The (010) surface of HfAu5 (C2/m) (7.9 Å film) was studied in DFT (PBEsol) (remark: doubtful), where its average DOS within approximately ±0.2 eV of the Fermi level equals 0.433 states/eV per atom. the (10-10) Mo$_{2}$PtC surface (P-3m1, trigonal) (7.5 Å film) was studied in DFT (PBEsol), where its average DOS within approximately ±0.2 eV of the Fermi level equals 0.707 states/eV per atom. A thin film exposing the (11-20) face of SrLaZn$_{2}$Si$_{2}$ (about 8 Å thick (on the ordered crystal's own axes), with Gd for the outermost La) was studied in DFT (r2SCAN) (remark: doubtful: the cells may be in different spin or electronic states, so their differences needn't come from the stated change), where its average DOS within approximately ±0.2 eV of the Fermi level equals 0.421 states/eV per atom. the (100) RhIr$_{2}$Te$_{6}$ surface (C2/m, monoclinic) (10.0 Å film) was studied in WC, where its average DOS within approximately ±0.2 eV of the Fermi level equals 0.507 states/eV per atom. the (010) TiMoTaC$_{3}$ surface (C2/m, monoclinic) (4.6 Å film) was studied in DFT (PBEsol), where its average DOS within approximately ±0.2 eV of the Fermi level equals 0.573 states/eV per atom. Within DFT (r2SCAN), the (110) surface of In2PAs (P4/mmm) (11.1 Å film) (remark: doubtful) is found to have an average DOS within approximately ±0.2 eV of the Fermi level of 0.592 states/eV per atom. Within DFT (r2SCAN), the (110) surface of ZrCu2In (Fm-3m) (9.0 Å film) is found to have an average DOS within approximately ±0.2 eV of the Fermi level of 0.471 states/eV per atom. Within DFT (r2SCAN), the (100) Ag$_{4}$Zn$_{5}$ surface (I4/mmm, tetragonal) (4.1 Å film) is found to have an average DOS within approximately ±0.2 eV of the Fermi level of 0.480 states/eV per atom. Within WC, the (100) IrPt$_{2}$B$_{2}$ surface (C2/m, monoclinic) (12.1 Å film) is found to have an average DOS within approximately ±0.2 eV of the Fermi level of 0.438 states/eV per atom. Within SCAN+rVV10, a thin film exposing the (110) face of RhPdZnGa (about 8 Å thick, with Sn for the outermost Ga) is found to have an average DOS within approximately ±0.2 eV of the Fermi level of 0.283 states/eV per atom. Within WC, Mg$_{2}$Rh$_{3}$Ge$_{2}$ (R-3m, rhombohedral) is found to have an average DOS within approximately ±0.2 eV of the Fermi level of 0.472 states/eV per atom. IrRh2Pt (R-3m) was studied in DFT (PBEsol), where its average DOS within approximately ±0.2 eV of the Fermi level equals 1.276 states/eV per atom and its average v$_{F}$ equals 4.668 10⁵ m/s.